Simulation summary

Ga2O3 [C2/m], mode I cleavage on (010), β-gallia-type structure, axes b < c < a, β = 104°, cut between atomic planes 1.52 Å apart, with Ga and O outermost on both sides by r2SCAN meta-GGA -> broken-bond density 17.3 per nm², longitudinal elastic constant normal to the plane 354 GPa